{"compound": "amorphous InGaZnO4 (cooled at 270 K/ps)", "system": "Ga atom (bonded to 5 O at 1.88 to 2.02 Å), defect-free, quenched sample 4", "method": "LAK on r2SCAN geometries", "remark": "such values missed their lab check; a learned potential made the glass", "gallium-71 quadrupolar coupling C_Q [MHz]": -16.9}
{"compound": "amorphous phase of In-Ga-Zn-O with 1:2:1 cation stoichiometry", "system": "Ga atom (neighbours O at 1.81, 1.86 and 1.92 Å; H at 1.55 Å; nearest metal Zn at 2.99 Å; 1.55 Å from the defect) at an O vacancy holding one H (charge -1; as H on metal; the missing O was bonded to 3 In and 1 Ga; nearest metals Ga at 2.3 Å, In at 2.3 Å, In at 2.4 Å, In at 2.5 Å and Zn at 3.1 Å)", "method": "LAK on r2SCAN geometries", "remark": "such values missed their lab check; a learned potential made the glass; it may ionize in a larger cell; metals trap two of the electrons, and in HSE06 such forms are almost never as stable as charge +1; includes a lasting rearrangement of the glass", "gallium-71 quadrupolar coupling C_Q [MHz]": 23.7, "quadrupole asymmetry parameter η": 0.81}
{"compound": "amorphous In-Ga-Zn oxide (In:Ga:Zn = 1:3:6)", "system": "Ga atom (bonded to 4 O; 3.99 Å from the defect) at an O vacancy (charge +2; the missing O was bonded to 1 Ga and 3 Zn; nearest metals Ga at 2.1 Å, Zn at 2.4 Å, Zn at 2.4 Å, Zn at 2.6 Å and Zn at 2.9 Å)", "method": "HSE06 on r2SCAN geometries", "remark": "such values missed their lab check; a learned potential made the glass; includes a lasting rearrangement of the glass", "gallium-71 quadrupolar coupling C_Q [MHz]": 23.0}
{"compound": "amorphous form of Ga₂O₃", "system": "Ga atom (neighbours O at 1.77, 1.86 and 1.92 Å; H at 1.56 Å; nearest metal Ga at 2.94 Å; 1.56 Å from the defect) at an O vacancy holding two H (charge 0; as two H on metals; the missing O was bonded to 4 Ga; nearest metals Ga at 1.8 Å, Ga at 2.1 Å, Ga at 2.2 Å, Ga at 2.3 Å and Ga at 3.2 Å)", "method": "LAK on r2SCAN geometries", "remark": "such values missed their lab check; a learned potential made the glass", "gallium-71 quadrupolar coupling C_Q [MHz]": -24.9, "quadrupole asymmetry parameter η": 0.40}